First-principles data

Cu2NiSn in P2_1/m, No. 11 by PBEsol => lattice constant a 4.581 Å, lattice constant b 4.288 Å, lattice constant c 5.409 Å, density 9.518 g/cm³, mean distance to the nearest neighbour 2.558 Å, β of the conventional cell 90.53 °
ordered Al0.75Ga0.25P in P-43m, No. 215, Hg substitutional on Ga, 1/4 substitution by PBE => lattice constant a 5.529 Å, mean distance from the doped site to its 4 nearest neighbours 2.543 Å, change in volume per atom 1.239 %
potassium hexachloropalladate(IV) (K2PdCl6) in Fm-3m, No. 225 by PBE => lattice constant a 9.955 Å [measured: a = 9.76 Å (cubic)]
hexagonal cadmium telluride by PBEsol => lattice constant a 4.583 Å, lattice constant c 7.516 Å, density 5.831 g/cm³, mean distance to the nearest neighbour 2.809 Å, mean distance from Cd to its 4 nearest neighbours 2.810 Å [measured: a = 4.57, c = 7.47 Å (wurtzite, 298 K), density 5.9 g/cm³ (wurtzite, 300 K)]